First-principles data

Q: What does DFT-PBEsol give for the Ge_Sn defect (6-fold site) in CaSn2O4 (Imma) (1 in 8)?
A: The substitution energy is 0.0 eV.

Task: estimate the DFT-r2SCAN result for the Cd_Al defect (next to 6 Al, 2 Nb and 4 Ti) in Ti4NbAl5 (Cm) (1 in 15).
Answer: substitution energy 1.0 eV

Q: What does DFT-r2SCAN give for the Sr_K defect (site 2 of 2) in K2NaSbCl6 (R3) (1 in 8) (remark: doubtful: a missing or small moment may come from starting with too little spin, or none)?
A: The substitution energy is -0.1 eV.

Q: What does MACE-MPA-0 (machine-learned potential) give for Hg substituting for In in CoNi2InSb (P-6m2) (1 in 6)?
A: The substitution energy is 1.1 eV.

Task: estimate the PET-OMat-S (machine-learned potential) result for the Rh_Al defect (6-fold site) in delta-Pd2Al3 (1 in 27).
Answer: substitution energy 1.9 eV

Task: estimate the DFT-r2SCAN result for Mo substituting for Nb in NbS (P3m1) (1 in 18).
Answer: substitution energy 1.5 eV

Task: estimate the GAM result for the Ga_In defect in MgZr2In (P4/mmm) (1 in 8) (remark: doubtful: it includes the strain energy of another functional's geometry).
Answer: substitution energy -0.5 eV

Q: What does DFT-HSE06 give for the La_Ba defect (next to 4 Cl and 2 Si) in Ba4SiCl4 (C2/m) (1 in 12) (remark: doubtful: it includes the strain energy of another functional's geometry)?
A: The substitution energy is 0.5 eV.

Q: What does DFT-PBEsol give for a vanadium-on-Ti substitution in MgTi2Nb (P4/mmm) (1 in 16)?
A: The substitution energy is 0.3 eV.

Task: estimate the DFT-PBEsol result for Na substituting for Zr (12-fold site) in Zr5Te4 (I4/m) (1 in 15).
Answer: substitution energy 1.9 eV

Q: What does DFT-HSE06 give for the Cu_Pd defect in MgRh2PdB (P2/m) (1 in 6) (remark: doubtful: it includes the strain energy of another functional's geometry)?
A: The substitution energy is 0.3 eV.

Q: What does HSE06+D3(BJ) give for the Pb_Ga defect (site 2 of 3) in In3Ga3SeTe5 (Cm) (1 in 9) (remark: doubtful)?
A: The substitution energy is 1.5 eV.

Q: What does DFT-HSE06 give for Si substituting for Se in rock-salt MgSe (Fm-3m) (1 in 27) (remark: doubtful: it includes the strain energy of another functional's geometry)?
A: The substitution energy is 5.1 eV.

Task: estimate the DFT-HSE06 result for the W_Sc defect (5-fold site) in Sc8Ru2Al (Cm) (1 in 24).
Answer: substitution energy 2.2 eV

Task: estimate the SOGGA result for the P_O defect in cubic ReO3 (1 in 24) (remark: doubtful: it includes the strain energy of another functional's geometry).
Answer: substitution energy 4.4 eV

Q: What does r2SCAN+SOC give for the Zr_Al defect in AlB2 (P6/mmm) (1 in 18) (remark: doubtful)?
A: The substitution energy is -1.9 eV.

Q: What does DFT-HSE06 give for the Ce_Y defect in ThSi2-type YSi2 (1 in 10)?
A: The substitution energy is -0.4 eV.

Task: estimate the DFT-PBEsol result for the Bi_Sn defect in Ca3PtGa3Sn2 (P31m) (1 in 6).
Answer: substitution energy -0.2 eV

Q: What does DFT-HSE06 give for the Na_Cr defect in C11b Cr2Al (I4/mmm) (1 in 18)?
A: The substitution energy is 3.2 eV.

Task: estimate the DFT-HSE06 result for the Cl_S defect in Cu2ZnAsS4 (I-42m) (1 in 16) (remark: doubtful: the cells may differ in a second way, such as a distortion that only some of them made, so their differences needn't come from the stated change).
Answer: substitution energy -1.6 eV

Task: estimate the r2SCAN+SOC result for the Lu_La defect (next to 10 Mg and 3 Pd) in Mg4La2PtPd (Amm2) (1 in 6).
Answer: substitution energy 0.3 eV

Task: estimate the DFT-PBEsol result for the Sn_Ti defect in MgScTiS4 (Imma) (1 in 4).
Answer: substitution energy 2.3 eV

Q: What does DFT (LDA) give for Bi substituting for Al in Al6Ge5 (R-3c) (1 in 24) (remark: doubtful: it includes the strain energy of another functional's geometry)?
A: The substitution energy is 1.4 eV.

Q: What does r2SCAN+rVV10 give for P substituting for Se (site 1 of 2) in Mo2SeTe3 (P1) (1 in 4)?
A: The substitution energy is 1.1 eV.

Q: What does DFT-r2SCAN give for the Co_Pd defect in MgScPd4Ga2 (P4/mmm) (1 in 16)?
A: The substitution energy is 1.2 eV.

Q: What does SOGGA11 give for Si substituting for Al in Ag4Zn2Al (Cmmm) (1 in 4) (remark: doubtful: it includes the strain energy of another functional's geometry)?
A: The substitution energy is 0.8 eV.

Q: What does DFT-r2SCAN give for Zn substituting for In (next to 2 Ir) in SrIrIn4 (Pmma) (1 in 16)?
A: The substitution energy is 0.1 eV.

Task: estimate the DFT-PBEsol result for In substituting for Al in Ta2AuAl (P4/mmm) (1 in 8).
Answer: substitution energy 1.3 eV

Task: estimate the r2SCAN+D3(BJ) result for the Cl_F defect (site 1 of 4) in MgAu2F8 (P21/c) (1 in 32).
Answer: substitution energy 1.7 eV

Q: What does MACE-MPA-0 (machine-learned potential) give for the S_Se defect in Pd3Se2 (R3) (1 in 14)?
A: The substitution energy is 0.3 eV.

Q: What does DFT-PBEsol give for the Zr_Ga defect in wolframite-type GaTaO4 (1 in 4)?
A: The substitution energy is -2.9 eV.

Task: estimate the DFT (LDA) result for the C_Si defect in ε-FeSi-type NiSi (1 in 16) (remark: doubtful: it includes the strain energy of another functional's geometry).
Answer: substitution energy 3.9 eV